Calculated properties

Task: estimate the RPBE on rescaled r2SCAN geometries result for a free-standing 1.48 nm thick (01-12) film of Pt2Al3 in P-3m1 (21 atomic layers) (remark: this method missed its lab check on elements' work functions).
Answer: WF 4.55 eV

Task: estimate the r²SCAN result for diffusion of the interstitial N along the Σ11 (113)[1-10] symmetric tilt grain boundary in L12 Al3Sc (remark: not checked against measurements).
Answer: segregation energy referenced to the identical defect in bulk Al3Sc (negative values favor segregation) -0.69 eV

Task: estimate the HSE06 on r2SCAN geometries result for an O atom (bonded to 2 In and 2 Ga; 3.13 Å from the defect) at an O vacancy holding one H (charge +1; as H on metal; the missing O was bonded to 1 In, 1 Ga and 1 Zn; nearest metals Ga at 1.8 Å, In at 2.1 Å, Zn at 2.3 Å, Ga at 3.1 Å and In at 3.7 Å) in a-InGaZnO (In:Ga:Zn = 3:2:1) (remark: such values missed their lab check; a learned potential made the glass).
Answer: electric quadrupole coupling constant C_Q of the O-17 nucleus -3.28 MHz

Task: estimate the r2SCAN on HSE06 geometries result for interstitial N in wurtzite ZnO in P63mc (charge 0, spin 1/2, about Cs symmetry, nucleus: Zn with 1 N at 1.93 Å and 3 O at 1.96 to 1.97 Å, 1.93 Å from the atom with the most spin) (remark: the isotropic part lacks core polarization).
Answer: isotropic hyperfine coupling constant of ⁶⁷Zn -29.3 MHz and axial component (A∥ − A_iso)/2 of the ⁶⁷Zn hyperfine tensor -1.41 MHz

Task: estimate the r2SCAN with a full core hole result for an O atom (neighbours Ga at 1.80 Å (which has 4 O), Zn at 1.89 Å (4 O), Zn at 1.95 Å (4 O)) in amorphous In-Ga-Zn oxide (In:Ga:Zn = 1:3:6) (defect-free, quenched sample 8, 1 eV broadening, energy scale calibrated to ZnO's measured peak) (remark: such values missed their lab check; a learned potential made the glass).
Answer: oxygen K-edge XAS onset (0.25 Mb cross-section threshold) 532.32 eV, absorption-weighted mean photon energy ⟨E⟩ at the O K edge from 528 to 548 eV 538.92 eV, photon energy of the 1st of 5 absorption maxima at the oxygen K edge 534.9 eV, energy position of oxygen K-edge XANES peak 2 of 5 537.8 eV, photon energy at the 3rd of 5 O K-edge absorption maxima 541.1 eV and O K-edge NEXAFS peak position (4th of 5) 543.5 eV

Q: What does r2SCAN+rVV10 give for the band of the rock of CH3 bonded to C (mixed with the rock of CH2 bonded to C and N; the 4th highest in wavenumber of 7 such; 3 modes per cell) at the reacting site after the step O-H* + Hf(NEt2)4 → O-Hf(NEt2)3* + HNEt2 on α-cristobalite SiO2(101) with 4.9 single silanols per nm² (1.6 nm² cell) (remark: such values missed their lab check in r2SCAN+rVV10; the product may have lower forms)?
A: The ω_harm (intensity-weighted mean) is 782 1/cm and the ω_harm (D in place of H) is 583 1/cm.

Q: What does DD-PBE0 give for O interstitial in amorphous In-Ga-Zn-O (In:Ga:Zn = 4:2:3) (at a site where it rests at charge 0 as a peroxide ion, with O bonded to Zn at 1.91 Å, In at 2.18 Å, and O bonded to In at 2.22 Å, In at 2.28 Å, In at 2.31 Å) (remark: a learned potential made the glass; not checked against measurements, and a related check on crystals missed; a single hole may be bound too weakly; one site in one model; a lower form of another sort isn't counted)?
A: The U_eff is -0.68 eV.

Q: What does r²SCAN give for substitutional C on the O site in ferroelectric orthorhombic hafnium oxide (on the O site with 4 Hf neighbours at a mean 2.18 Å, net spin 0 μB at charge +2 and 1 μB at charge +1, in a metastable form at charge +2) (remark: such barriers missed their lab check, and real ones can be far lower)?
A: The classical electron capture barrier at charge +2 from the configuration coordinate diagram is 0.66 eV, the Marcus activation energy for electron capture by the defect in charge state +2 is 0.64 eV, the Eb,p (classical, CC diagram, q = +1 before capture) is 0.10 eV and the Marcus activation energy for hole capture by the defect in charge state +1 is 0.06 eV.

Q: What does LC-ωPBE-D3(BJ)/SMD//B3LYP-D4 give for the aqueous cleavage of the Si-Si bond of SiH(NH2)2-SiH3 (a cluster model of silicon-rich nitride) by HF (3 further explicit waters, etchant at 1 mol/L, associative path) (remark: this method missed its lab check)?
A: The Gibbs energy of the fourth transition state relative to the separated reactants (Si-Si breaks, 25 °C) is -4.3 kJ/mol, the Gibbs energy of I4 with respect to the separated reactants at 25 °C, broken-bond species with a new group on the centre is -31.6 kJ/mol, the relative Gibbs energy of TS5 (H transfer, 25 °C, separated reactants = 0) is -31.0 kJ/mol and the ΔG(separated reactants → product complex) at 25 °C is -170.7 kJ/mol.

Q: What does harmonic transition-state theory on RPBE//rev-vdW-DF2 give for SiH4* → SiH3* + H* on Cl-precovered Ni/Si-terminated NiSi(111) (6.9 Cl/nm²) (1.16 nm² cell) (remark: any barrier to entering the layer is left out)?
A: The log10 of the reactive uptake coefficient at 300 °C, excluding site blocking by the layer is -11.3.

Q: What does HSE give for substitutional Re on the Ga site in monoclinic IGZO in P2/m (Ga and Zn ordered in rows, charge +1, spin 3/2, about C1 symmetry, nucleus: In with 6 O at 2.13 to 2.25 Å, 3.7 Å from the atom with the most spin)?
A: The site spin magnetisation (Voronoi-cell integration) is 0.005 electrons, the spin-up minus spin-down s occupation in the atom's PAW sphere is 0.003 electrons, the p contribution to the site's PAW-sphere spin magnetisation is 0.003 electrons and the integrated d spin density inside the atomic PAW sphere is 0.001 electrons.

Task: estimate the PBEsol on r2SCAN geometries result for Mg diffusion via vacancies in hexagonal niobium disilicide in P6_222 (on Si's site, paired with a vacancy of Si) (remark: the same calculation in r2SCAN missed its lab check).
Answer: activation energy of diffusion at a fixed vacancy concentration 0.79 eV